DFT results

## MgInBr3(001) surface (Pnma, no. 62), film thickness 15.1 Å
HSE06@PBE results
conduction band minimum below the vacuum level: 3.53 eV

## vanadium diselenide (VSe2), sheet
r2SCAN results
conduction band minimum below the vacuum level: 5.21 eV

## InMnF3 (Ama2), (100) surface, 6.1 Å film
r2SCAN results
remark: not the ground state
conduction band minimum below the vacuum level: 2.66 eV

## Sc2Zr2O7(010) surface (C2/m, no. 12), film thickness 13.3 Å
r2SCAN results
conduction band minimum below the vacuum level: 2.65 eV

## potassium chromium disulfide (KCrS2) (P-3m1, no. 164), (11-20) surface plane, film thickness 5.4 Å
mBEEF results
conduction band minimum below the vacuum level: 3.32 eV

## pyrite-type magnesium ditelluride(110) surface (Pa-3, no. 205), film thickness 12.4 Å
PBEsol results
conduction band minimum below the vacuum level: 3.86 eV

## HgZnSeTe(100) surface (Pmn21, no. 31), film thickness 8.5 Å
HSE06 results
remark: doubtful: this k-mesh is coarse for a metal
conduction band minimum below the vacuum level: 3.86 eV

## lanthanum disulfide (LaS2) (Pnma, no. 62), (100) surface plane, film thickness 4.0 Å
PBEsol results
conduction band minimum below the vacuum level: 3.56 eV

## K2PdS2 (Cmc21), (010) surface, 22.9 Å film
r2SCAN results
conduction band minimum below the vacuum level: 2.86 eV

## Ba2PI(11-20) surface (R-3m, no. 166), film thickness 7.0 Å
HSE12+SOC results
conduction band minimum below the vacuum level: 1.87 eV

## YAgOSe(11-20) surface (R-3m, no. 166), film thickness 7.9 Å
PBEsol results
conduction band minimum below the vacuum level: 3.89 eV

## ordered In0.5Ga0.5As(010) surface (Pmc21, no. 26), film thickness 7.2 Å
r2SCAN results
conduction band minimum below the vacuum level: 3.77 eV

## orthorhombic silver thiogallate(010) surface, film thickness 7.9 Å
r2SCAN results
conduction band minimum below the vacuum level: 3.97 eV

## ScAgP2Se6 (P-31c, no. 163), sheet, 4L
HSE06+D3 results
remark: doubtful: the cell may not be fully relaxed
conduction band minimum below the vacuum level: 3.74 eV

## SnZrBr6 (C2/m), sheet, 1 layer
LDA results
conduction band minimum below the vacuum level: 4.65 eV

## KSnBr3 (Cmcm), (100) surface, 6.4 Å film
LDA results
conduction band minimum below the vacuum level: 3.40 eV